DFT results

harmonic transition-state theory on RPBE//rev-vdW-DF2 predicts that the conversion of adsorbed HCOOH to adsorbed HCOO plus adsorbed hydrogen on Ru(10-15) covered beforehand by 1.2 DMBD per nm² (1.69 nm² cell, dmbd: 2,3-dimethylbutadiene) (remark: any barrier to entering the layer is left out) has a log10 of the reactive sticking probability at 300 °C, assuming no blocking by the layer of -0.7.
harmonic transition-state theory on RPBE//rev-vdW-DF2 gives H2O2(ads) → OOH(ads) + H(ads) on MeCp-covered Rh(111) (1.9 MeCp/nm²) (simulation cell of 1.57 nm² in the surface plane) (remark: any barrier to entering the layer is left out) a log10 of the reactive sticking probability at 300 °C, assuming no blocking by the layer of -6.8.
harmonic transition-state theory on RPBE//rev-vdW-DF2 predicts that the surface reaction NH3* → NH2* + H* on the (110) face of molybdenum with 1.1 preadsorbed C6H5CH3 per nm² (simulation cell of 1.75 nm² in the surface plane) (remark: any barrier to entering the layer is left out) has a log10 of the reactive sticking probability at 300 °C, assuming no blocking by the layer of -5.4.
harmonic transition-state theory on RPBE//rev-vdW-DF2 predicts that the reaction Ir(acac)3* → Ir(acac)2* + acac* on Ir(111) precovered with 11.2 Al per nm² (1.61 nm² cell, acac: acetylacetonate) (remark: the surface itself rearranges; the layer rearranges into a higher form than its reference, and a lower one may exist; the search may have missed a lower arrangement of the layer; DFT didn't follow the whole path; may be too fast, as any rise to the separated fragments isn't counted) has a log10 of the probability of reaction per surface impingement from the gas at 300 °C of -16.8.